A neutral B interstitial in Ti3FePd12 (P-6m2) (48-atom cell, from the pure elements) was studied in DFT-r2SCAN, where its defect formation enthalpy ΔHf equals 0.41 eV. The (110) surface of MgTaPt2 (P4/mmm) (12.1 Å film) was studied in DFT (LDA), where its mean density of states in a window of roughly ±0.2 eV centred on EF equals 0.616 states/eV per atom. Hg3Zn2Te5 (Imm2) was studied in PET-OMat-S (machine-learned potential), where its ΔHf equals -0.28 eV atom⁻¹. The (100) surface of MgLaSn (P4/nmm) (18.4 Å film) was studied in HISS, where its vacuum work function equals 3.47 eV. Va(Cd)⁰ in CdSnSiO5 (C2/c) (48-atom cell) was studied in TASK, where its total spin magnetic moment of the cell equals 2.001 μ_B and its largest on-site spin moment equals 0.790 μ_B. Within DFT-r2SCAN, the (11-20) facet of Ca4N2ClI (R-3m) (9.2 Å film) is found to have a surface energy γ of 0.83 J m⁻². The (100) facet of Rb2AgNbS4 (Fddd) (5.8 Å film) was studied in DFT-r2SCAN, where its mean nearest-neighbour (NN) spacing equals 2.548 Å, its separation of the film's two opposite outermost atomic planes equals 6.667 Å and its separation of the closest pair of atoms equals 2.156 Å. Within DFT-PBEsol, Va(O)⁰ in MgB2GeO6 (R-3) (40-atom cell, from the pure elements) is found to have a defect formation enthalpy ΔHf of 5.60 eV.